Simulation summary

Crystal; Space group; System; Method; Remark; Result
non-crystalline In–Ga–Zn oxide with [In]:[Ga]:[Zn] = 10:1:1; -; "O atom (bonded to 3 In and 1 Ga; 3.52 Å from the defect) at interstitial H (charge -1; as H on metal; nearest metals In at 1.8 Å, In at 2.1 Å, In at 2.8 Å, In at 2.8 Å and In at 2.8 Å)"; HSE06 on r2SCAN geometries; "such values missed their lab check; a learned potential made the glass; usually not the lowest form at this charge"; ¹⁷O quadrupolar coupling constant C_Q -2.98 MHz
a-InGaZnO₄ model prepared by cooling at 270 K/ps; -; O atom (neighbours Zn at 1.89 Å (which has 4 O), Zn at 1.97 Å (5 O), In at 2.09 Å (6 O)), undefected host, quenched structure no. 2, broadening width 1 eV, energies corrected to reproduce the experimental peak in ZnO; r2SCAN with half a core hole; "such values missed their lab check; a learned potential made the glass"; "O K-edge absorption threshold (taken at a cross-section of 0.25 Mb) 531.15 eV; centroid energy of the O K-edge absorption spectrum between 528 and 548 eV 538.62 eV; energy of the 1st of 3 peaks in the oxygen K-edge X-ray absorption spectrum 533.9 eV; O K-edge XAS peak position (peak 2 of 3) 538.4 eV; energy position of peak 3 of 3 in the O K-edge absorption spectrum 544.4 eV"
tetragonal copper dialuminide; I4/mcm; vacancy-mediated migration of Sn, substitutional on the Al site, paired with V_Al; PBEsol on r2SCAN geometries; not checked against measurements; binding energy of the solute–vacancy pair (positive values mean binding) 0.25 eV
gas-phase dissociation GaMe2(iPr)⁻ → GaMe2 + iPr⁻; -; -; ωB97M-V//ωB97X-D3(BJ); "not checked against measurements; the ion is at best metastable"; reaction energy for dissociation at 0 K 3.03 eV
the reaction CH3OH* → CH3O* + H* on Si-terminated TaSi2(10-12); -; -; rev-vdW-DF2; not checked against measurements; energy of reaction with all species adsorbed separately -1.14 eV
gaseous Ga(CF3)2; -; name: bis(trifluoromethyl)gallium; ωB97M-V//ωB97X-D3(BJ); -; "energy change on structural relaxation of the cation after vertical ionization -1.20 eV; energy change of the anion on relaxation from the neutral geometry -0.62 eV"
trisilylamine adsorbed on hydroxylated wurtzite ZnO(10-10), with 3.0 terminal OH, 3.0 bridging OH and 3.0 H2O per nm²; -; coverage 0.75 per nm², reacted: split into Si3NOH9 (with OH from the surface, unbound) and H (on Zn), 1 Si-H bond opened; RPBE-D3//r2SCAN+rVV10; "not checked against measurements; other products may be lower"; adsorption energy of the reacted state relative to the gas-phase molecule (negative if exothermic) -0.85 eV
NiAl; Pm-3m; Ti migration by the vacancy mechanism, on Al's site, paired with a vacancy of Al; optB86b-vdW on r2SCAN geometries; "the same calculation in r2SCAN missed its lab check; an upper bound"; activation energy of diffusion at a fixed vacancy concentration 1.69 eV
4H-silicon carbide; P6₃mc; O–O complex (Oᵢ–Oᵢ), 4H polytype, charge -1, spin 1/2, about C1 symmetry, nucleus: C with 4 Si at 1.86 to 1.90 Å, 2.92 Å from the atom with the most spin; r2SCAN on HSE06 geometries; "this charge is never the stable one; in a test radical the isotropic part was over 25% off the all-electron value"; "A_iso(¹³C) 11.5 MHz; dipolar ¹³C hyperfine coupling constant T (A∥ = a_iso + 2T) 3.66 MHz"
isolated system of one neutral zinc atom and one neutral zirconium atom; -; ΔE = E_pair − ΣE_atom, lowest electronic state identified; scalar-relativistic r2SCAN; not checked against measurements; "interaction potential at an internuclear distance of 0.3 Å 7744.1 eV; interaction potential at an internuclear distance of 0.35 Å 5201.4 eV; interaction potential at an internuclear distance of 0.4 Å 3622.9 eV; interaction potential at an internuclear distance of 0.45 Å 2578.2 eV; interaction potential at an internuclear distance of 0.5 Å 1890.2 eV; interaction potential at an internuclear distance of 0.6 Å 1046.2 eV"
In-Zn-O in the amorphous phase (In:Zn at. ratio 5:1); -; "O atom (bonded to 3 In; 2.67 Å from the defect) at interstitial H (charge -1; as H on metal; nearest metals In at 1.9 Å, In at 2.0 Å, In at 2.2 Å, In at 3.2 Å and Zn at 3.3 Å)"; r2SCAN meta-GGA; "such values missed their lab check; a learned potential made the glass; usually not the lowest form at this charge"; "¹⁷O quadrupolar coupling constant C_Q 4.90 MHz; η (EFG) 0.09"
gaseous cyclopentadiene (CpH); -; C atom (bonded to 2 H and 2 C), molecule in isolation; PBEsol ΔSCF on r2SCAN+rVV10 geometries; -; "vacuum-referenced C 1s core-level binding energy calibrated against one experimental peak 291.01 eV; C 1s core-level shift with respect to C bound to 4 H atoms in gaseous CH₄ 0.18 eV"
amorphous indium zinc oxide (In:Zn = 1:5 in atomic ratio) with interstitial hydrogen; -; simulation cell of 150 atoms, sample ID 6, Fermi level at the conduction band bottom, energies vs. ½H₂; HISS; "a learned potential made the glass; the activation energy is too high, to judge by measurements"; formation energy of the most stable site plus percolation barrier for migration, charge +1 0.42 eV
rs-AlN with 4.17 cation% Lu; -; unstressed, disorder represented by a single Al₄₆Lu₂N₄₈ quasirandom cell; DFT-LDA; not checked against measurements; unit-cell dimension a 4.050 Å
single Re atom on unsupported single-vacancy (SV) graphene, one C removed and the 3 vacancy-edge atoms exchanged for N; -; -; rev-vdW-DF2 on r2SCAN+rVV10 geometries; the same calculation in r2SCAN+rVV10 missed its lab check; transition-state energy for passing through the sheet, relative to an adatom on the pristine sheet -2.56 eV
[AlF₃(OH)]− in water; -; T-4 geometry, singlet spin state; B3LYP-D4/C-PCM with no outer waters; -; "O–H bond length for the most positively charged H 0.967 Å; ZPE 51.6 kJ/mol; aluminum coordination number (CN) 4"
wurtzite-structure AlN containing 16.7 at.% zinc and 8.33 at.% tantalum relative to total cations; -; zero stress, single Al₃₆Zn₈Ta₄N₄₈ SQS, monodomain state; HSE06 hybrid DFT; the same calculation in r2SCAN+rVV10 missed its lab check; "piezoelectric modulus d33 6.7 pm/V; piezoelectric modulus d31 -2.6 pm/V; piezoelectric modulus d15 -2.6 pm/V; d33,f (clamped film, along c) 4.87 pm/V"
bare W(110); -; etch step HF(g) → F (on 1 W) + H (on 2 W) (HF breaking its H-F bond), 1.13 nm² cell; RPBE//r2SCAN+rVV10; not checked against measurements; "activation barrier relative to the adsorbed state 0.13 eV; TS energy relative to separated reactants 0.13 eV; reverse activation energy 1.58 eV"
reaction RuO(cymene)* → RuO* + cymene* on Ru(10-15); -; cymene: p-cymene; harmonic transition-state theory on RPBE//rev-vdW-DF2; "a bond is so stretched that an adsorbate may be little more than its pieces; the path may not begin at the reactant's pose"; "log10(k1/s⁻¹), forward step, T = 200 °C 10.8; log10(k1/s⁻¹), forward step, T = 300 °C 11.3; log10(k1/s⁻¹), forward step, T = 400 °C 11.6"
the aqueous cleavage of the Si-C bond of Si(OH)3-C(SiH3)3 (a cluster model of SiC or SiCO) by F⁻; -; 3 further explicit waters, etchant at 1 mol/L, associative path; PBE0-D3(BJ)/SMD//B3LYP-D4; "this method missed its lab check; the change with temperature is unreliable"; log₁₀(k_TST/s⁻¹) per bond (80 °C, [etchant] = 1 M) -0.2
amorphous In-Ga-Zn oxide (In:Ga:Zn = 1:1:2); -; "O atom (bonded to 1 Ga and 2 Zn; 3.91 Å from the defect) at interstitial H (charge +1; as a hydroxyl; nearest metals In at 2.5 Å, In at 2.6 Å, Zn at 2.7 Å, In at 2.8 Å and Zn at 2.8 Å)"; r2SCAN meta-GGA; "such values missed their lab check; a learned potential made the glass"; "¹⁷O quadrupolar coupling constant C_Q 4.66 MHz; η (EFG) 0.80"
tetragonal P42/nmc HfO₂ with Ba and Nb substituting 3.12% and 6.25% of the cations, respectively; -; unstressed, disorder represented by a single Hf₂₉Nb₂BaO₆₄ quasirandom cell; DFT-LDA; "not checked against measurements; the tetragonal cell is distorted, and is tetragonal only on average"; mean optical dielectric constant 5.31
the gas-phase reaction CH3CHNCH3 → CH3CHN + CH3; -; -; ωB97M(2)//PBE0-D3(BJ); -; 298 K enthalpy of reaction 316.4 kJ/mol
non-crystalline In–Ga–Zn oxide with [In]:[Ga]:[Zn] = 1:2:1; -; "In atom (neighbours O at 2.13, 2.15, 2.16, 2.19, 2.20 and 2.26 Å; nearest metal Zn at 2.90 Å; 5.13 Å from the defect) at an O vacancy holding one H (charge 0; as H on metal; the missing O was bonded to 1 In and 2 Ga; nearest metals In at 1.5 Å, Ga at 1.8 Å, Zn at 2.3 Å, Ga at 2.8 Å and Zn at 3.7 Å)"; r2SCAN meta-GGA; "not checked against measurements; a learned potential made the glass; this method's Ga and In couplings were 30 to 70% too small in two measured radicals; the isotropic part lacks core polarization; this form is never the stable one in HSE06"; "¹¹⁵In Fermi contact hyperfine coupling 42.1 MHz; smallest-magnitude principal value of the ¹¹⁵In hyperfine tensor 39.5 MHz; principal ¹¹⁵In hyperfine coupling constant of intermediate magnitude 39.7 MHz; principal value of A(¹¹⁵In) with the largest magnitude 47.1 MHz"